Simulation summary

Y2PF3 (Cmmm), pressure: 6 GPa
functional: DFT (r2SCAN)
volume: 22.0 Å³/atom